| compound | symmetry | theory | G [GPa] | Young's modulus [GPa] |
|---|---|---|---|---|
| FeB-type YCu | - | DFT-r2SCAN | 25 | 68 |
| Tl2CdGeTe4 | I-42m | r²SCAN+rVV10 | 13 | 35 |
| K4SnO4 | P-1 | DFT-r2SCAN | 16 | 41 |
| B19 WIr | - | DFT-PBEsol | 204 | 516 |
| LaCdTl | P63/mmc | DFT-r2SCAN | 33 | 82 |
| Sc3Bi2Se | Immm | DFT-r2SCAN | 41 | 103 |
| FeOCl | Pmmn | r²SCAN+U+rVV10 | 28 | 70 |
| PbTa3S6 | P63/mcm | DFT-r2SCAN | 45 | 112 |
| Al4SiO8 | C2/m | r²SCAN+rVV10 | 120 | 301 |
| Ca5As4P4 | C2/m | r²SCAN+rVV10 | 39 | 94 |
| YTaCo4B4 | P4/mmm | DFT-PBEsol | 148 | 356 |
| CuAl2-type Mn2B | - | DFT-r2SCAN | 175 | 413 |
| Pd3Te4 | C2/m | DFT-r2SCAN | 24 | 66 |
| Al4Se3S2 | C2/m | r²SCAN+rVV10 | 40 | 100 |
| LaHfSbO6 | P312 | DFT-r2SCAN | 57 | 151 |
| LiNb2O5 | P1 | DFT-r2SCAN | 61 | 157 |